## ordered TiSi₀.₅Ge₀.₅ (P2/m, #10), +3% biaxial strain in the (001) plane
PET-OMAD-S (machine-learned potential) results
remark: without LO-TO splitting
highest Γ-point phonon frequency: 334 cm⁻¹